Calculated properties

Pb4Ge3Sn (R3m) was studied in rev-vdW-DF2 (remark: without LO-TO splitting), where its ω_max(Γ) equals 211 cm-1. Within HSE06, InAlSe3 (R3c) (on the lattice of InAlS3) is found to have a calculated Eg^dir of 2.525 eV. Zr2MoAu (Fm-3m) ((001)-plane biaxial strain: +2%) was studied in r²SCAN+D3(BJ)-ATM+SOC, where its electronic density of states near the Fermi level (within about 0.2 eV) equals 0.796 states/eV per atom, its average electron speed at the Fermi level equals 3.845 10⁵ m/s, its strain energy Es equals 8.794 meV/atom and its mean in-plane stress (negative in compression) equals 3.882 GPa. Al3GaO4 (P1) was studied in PBEsol, where its mean atomic volume equals 15 Å3/atom. BaSrAu2P2 (P-3m1) was studied in HSE06, where its enthalpy of formation equals -1.0 eV per atom. Al3Ga2N4As (R3m) was studied in HSE12s, where its mean atomic volume equals 13 Å3/atom. Y2ZrScSn4 (Cm) was studied in PBEsol, where its electronic density of states near the Fermi level (within about 0.4 eV) equals 0.513 states/eV per atom, its Hill shear modulus equals 39.92 GPa, its E_VRH equals 102.8 GPa, its highest Γ-point phonon frequency of the simulation cell equals 210.5 cm-1, its ΔH_mix relative to YScSn2 (Amm2) and YZrSn2 (Amm2) equals -2.494 meV/atom and its Poisson's ratio (Voigt–Reuss–Hill average) equals 0.288. CuInTe2 (Pmn21) was studied in r2SCAN, where its energy difference ΔE with respect to the I-42d phase equals 50.58 meV/atom.